Within transition-state theory on optB88-vdW//r2SCAN+rVV10, the reaction Ru(tmm)(CO)3 → RuC6H6O2* + CO* (Ru(tmm)(CO)3 = tricarbonyl(trimethylenemethane)ruthenium) on Mo(110), with half a layer of O in threefold hollows (2×1) (1.12 nm² cell, gas at 10 Pa) (remark: r2SCAN+rVV10 missed its lab check on sticking probabilities; a lower, reacted state exists; the product can fall back, so it assumes a further step that takes 1 s; with estimated vibrations) is found to have a log10 of the site-normalized net reaction rate in s⁻¹ at 150 °C, with competing channels neglected of -5.2, a log10 of the site-normalized net reaction rate in s⁻¹ at 250 °C, with competing channels neglected of -7.2, a log10 of the site-normalized net reaction rate in s⁻¹ at 350 °C, with competing channels neglected of -8.5 and a log10 of the site-normalized net reaction rate in s⁻¹ at 450 °C, with competing channels neglected of -9.4.

The reaction O-H* + Si2H6 → O-SiH3* + SiH4 on amorphous HfO2 surface with an OH density of 6.7 nm⁻² (1.19 nm² supercell, gas pressure 10 Pa) was studied in transition-state theory on HSE06-D3(BJ)//r2SCAN+rVV10 (remark: r2SCAN+rVV10 missed its lab check on sticking probabilities; one patch of a glass that a learned potential made; with estimated vibrations), where its log10 of the site-normalized net reaction rate in s⁻¹ at 150 °C, with competing channels neglected equals -2.6, its log10 of the site-normalized net reaction rate in s⁻¹ at 250 °C, with competing channels neglected equals -2.1, its log10 of the site-normalized net reaction rate in s⁻¹ at 350 °C, with competing channels neglected equals -1.8 and its log10 of the site-normalized net reaction rate in s⁻¹ at 450 °C, with competing channels neglected equals -1.6.

Within transition-state theory on r2SCAN+rVV10, the reaction RuCpEt(CO)2 → Ru(C5H5)Et(CO)* + CO* (RuCpEt(CO)2 = dicarbonyl(cyclopentadienyl)(ethyl)ruthenium) at a full inhibitor layer of acetylacetone (enol) (bound by Hacac → C5H7O2* + ½ H2; 2.5 per nm²), less one molecule per cell, on bare Ru(0001) (1.57 nm² cell, gas at 10 Pa) (remark: not checked against measurements; from a constrained structure, not a true saddle; the product can fall back, so it assumes a further step that takes 1 s; the top may be a constrained point on the way into the layer; with estimated vibrations) is found to have a log10 of the site-normalized net reaction rate in s⁻¹ at 150 °C, with competing channels neglected of 2.1 and a log10 of the site-normalized net reaction rate in s⁻¹ at 250 °C, with competing channels neglected of 1.1.

The reaction C6H6N* + H2 → aniline + H* at a full inhibitor layer of aniline (bound by aniline → C6H6N* + ½ H2; 2.7 per nm²) on pristine W(110) (1.48 nm² supercell, gas pressure 10 Pa) was studied in transition-state theory on r2SCAN+rVV10 (remark: this method missed its lab check on layers' densities and losses; the loss may only thin the layer), where its log10 of the site-normalized net reaction rate in s⁻¹ at 150 °C, with competing channels neglected equals -24.5, its log10 of the site-normalized net reaction rate in s⁻¹ at 250 °C, with competing channels neglected equals -16.0, its log10 of the site-normalized net reaction rate in s⁻¹ at 350 °C, with competing channels neglected equals -10.3 and its log10 of the site-normalized net reaction rate in s⁻¹ at 450 °C, with competing channels neglected equals -6.9.

The reaction [C8H17S]* + Ru(EtCp)2 → EtCp* + [C8H17S]Ru(EtCp) (Ru(EtCp)2 = bis(ethylcyclopentadienyl)ruthenium) at a full inhibitor layer of 1-octanethiol (bound by OctSH → C8H17S* + ½ H2; 5.6 per nm²) on TiN (100), bare (1.78 nm² supercell, gas pressure 10 Pa) was studied in transition-state theory on rev-vdW-DF2//r2SCAN+rVV10 (remark: not checked against measurements; from a constrained structure, not a true saddle; its electronic state is in doubt; the final products' energy is unknown; with estimated vibrations), where its log10 of the site-normalized net reaction rate in s⁻¹ at 150 °C, with competing channels neglected equals -155.3, its log10 of the site-normalized net reaction rate in s⁻¹ at 250 °C, with competing channels neglected equals -125.8 and its log10 of the site-normalized net reaction rate in s⁻¹ at 350 °C, with competing channels neglected equals -105.8.

The reaction N-H* + MoOCl4 → N-MoOCl3* + HCl on NH2-terminated α-cristobalite SiO2(101) (4.9 NH2/nm²) (1.63 nm² supercell, gas pressure 10 Pa) was studied in transition-state theory on rev-vdW-DF2//r2SCAN+rVV10 (remark: this method missed its lab check on sticking probabilities; the adsorbed by-product has given its proton to another atom; the slab has a lower form; the surface is metastable, as it has a lower form), where its log10 of the site-normalized net reaction rate in s⁻¹ at 150 °C, with competing channels neglected equals 2.3, its log10 of the site-normalized net reaction rate in s⁻¹ at 250 °C, with competing channels neglected equals 1.6, its log10 of the site-normalized net reaction rate in s⁻¹ at 350 °C, with competing channels neglected equals 1.1 and its log10 of the site-normalized net reaction rate in s⁻¹ at 450 °C, with competing channels neglected equals 0.8.

The reaction Hf(MeCp)2Me(OMe) → Hf(MeCp)2(OMe)* + Me* (opening one of the surface's Si-Si bonds; Hf(MeCp)2Me(OMe) = methoxo(methyl)bis(methylcyclopentadienyl)hafnium) on H-capped silicon (100)-(2×1) surface, one H on each atom of the dimers (1.18 nm² supercell, gas pressure 10 Pa) was studied in transition-state theory on r2SCAN+rVV10 (remark: this method missed its lab check on sticking probabilities; from a constrained structure, not a true saddle; the product can fall back, so it assumes a further step that takes 1 s; with estimated vibrations), where its log10 of the site-normalized net reaction rate in s⁻¹ at 150 °C, with competing channels neglected equals -13.1, its log10 of the site-normalized net reaction rate in s⁻¹ at 250 °C, with competing channels neglected equals -11.6, its log10 of the site-normalized net reaction rate in s⁻¹ at 350 °C, with competing channels neglected equals -12.1 and its log10 of the site-normalized net reaction rate in s⁻¹ at 450 °C, with competing channels neglected equals -12.7.

The reaction [C6H5N]H* + Al(iBu)3 → [C6H5N]Al(iBu)2* + isobutane (Al(iBu)3 = triisobutylaluminium) at a full inhibitor layer of aniline (bound by aniline → C6H6N* + ½ H2; 5.4 per nm²), less one molecule per cell, on pristine Cu(111) (1.48 nm² supercell, gas pressure 10 Pa) was studied in transition-state theory on optB88-vdW//r2SCAN+rVV10 (remark: not checked against measurements; a lower path may exist; from a constrained structure, not a true saddle; the final products' energy is unknown; with estimated vibrations), where its log10 of the site-normalized net reaction rate in s⁻¹ at 150 °C, with competing channels neglected equals -33.0, its log10 of the site-normalized net reaction rate in s⁻¹ at 250 °C, with competing channels neglected equals -27.2 and its log10 of the site-normalized net reaction rate in s⁻¹ at 350 °C, with competing channels neglected equals -23.2.

Within transition-state theory on r2SCAN+rVV10, the reaction SiMe3(NMe2) → SiMe3* + NMe2* (SiMe3(NMe2) = (dimethylamino)trimethylsilane) on clean distorted cubic-phase TaN(100) (1.54 nm² supercell, gas pressure 10 Pa) (remark: this method missed its lab check on sticking probabilities; a structure isn't fully relaxed; the ideal slab's distortion is peculiar to this cell; the product can fall back, so it assumes a further step that takes 1 s; the saddle may be that of another motion) is found to have a log10 of the site-normalized net reaction rate in s⁻¹ at 150 °C, with competing channels neglected of 3.0, a log10 of the site-normalized net reaction rate in s⁻¹ at 250 °C, with competing channels neglected of 0.1, a log10 of the site-normalized net reaction rate in s⁻¹ at 350 °C, with competing channels neglected of -2.3 and a log10 of the site-normalized net reaction rate in s⁻¹ at 450 °C, with competing channels neglected of -4.0.

Within transition-state theory on HSE06-D3(BJ)//r2SCAN+rVV10, the reaction O-H* + MoO2(acac)2 → O-MoO2(acac)* + Hacac (MoO2(acac)2 = bis(acetylacetonato)dioxomolybdenum) at a full inhibitor layer of aniline (bound by aniline + OH* → C6H6N* + H2O; 4.5 per nm²) on amorphous Al2O3 with 7.2 OH per nm² (1.11 nm² cell, gas at 10 Pa) (remark: not checked against measurements; a surface atom is drawn up, over an unknown barrier; crowded by its periodic images; from a constrained structure, not a true saddle; one patch of a glass that a learned potential made; the final products' energy is unknown; the slab has a lower form; with estimated vibrations) is found to have a log10 of the site-normalized net reaction rate in s⁻¹ at 150 °C, with competing channels neglected of -61.4, a log10 of the site-normalized net reaction rate in s⁻¹ at 250 °C, with competing channels neglected of -50.5 and a log10 of the site-normalized net reaction rate in s⁻¹ at 350 °C, with competing channels neglected of -43.1.

Within transition-state theory on ωB97M-V//r2SCAN+rVV10, the reaction Ru(EtCp)* + H2 → RuH* + EtCpH on β-Si3N4(0001) with 6.0 OH and 6.0 NH per nm², carrying the product of O-H* + Ru(EtCp)(dmpd) → O-Ru(EtCp)* + Hdmpd (1.50 nm² supercell, gas pressure 10 Pa) (remark: not checked against measurements; a lower path may exist; a structure isn't fully relaxed; includes a rearrangement of the surface; the product can fall back, so it assumes a further step that takes 1 s; the reference surface relaxed to a lower form; the slab has a lower form; with estimated vibrations) is found to have a log10 of the site-normalized net reaction rate in s⁻¹ at 150 °C, with competing channels neglected of -16.2, a log10 of the site-normalized net reaction rate in s⁻¹ at 250 °C, with competing channels neglected of -15.4, a log10 of the site-normalized net reaction rate in s⁻¹ at 350 °C, with competing channels neglected of -14.8 and a log10 of the site-normalized net reaction rate in s⁻¹ at 450 °C, with competing channels neglected of -14.3.

Within transition-state theory on HSE06-D3(BJ)//r2SCAN+rVV10, the reaction Ru(tmm)(CO)3 → Ru(tmm)(CO)2* + CO (Ru(tmm)(CO)3 = tricarbonyl(trimethylenemethane)ruthenium) at a full inhibitor layer of pyridine (bound by pyridine → C5H4N* + H*; 2.0 per nm²), less one molecule per cell, on amorphous MoO3 with 4.1 OH per nm² (a model of molybdenum's native oxide) (1.46 nm² cell, gas at 10 Pa) (remark: not checked against measurements; from a constrained structure, not a true saddle; one patch of a glass that a learned potential made; with estimated vibrations) is found to have a log10 of the site-normalized net reaction rate in s⁻¹ at 150 °C, with competing channels neglected of -14.2, a log10 of the site-normalized net reaction rate in s⁻¹ at 250 °C, with competing channels neglected of -11.4 and a log10 of the site-normalized net reaction rate in s⁻¹ at 350 °C, with competing channels neglected of -9.5.